First-principles data

- ordered ScTa$_{0.5}$Nb$_{0.5}$Ge (P-4m2), (0 0 1)-oriented surface, t$_{film}$ = 7.4 Å: vdW-DF-C09 (remark: doubtful: it includes the strain energy of another functional's geometry) γ$_{surf}$ 1.42 J/m^2
- ordered Mg$_{0.125}$Cd$_{0.375}$Zn$_{0.5}$O (Pm), Ga replacing Cd (GaCd) (site 3 of 3), 1 out of 6: DFT-LDA (remark: doubtful: it includes the strain energy of another functional's geometry) substitution energy -2.08 eV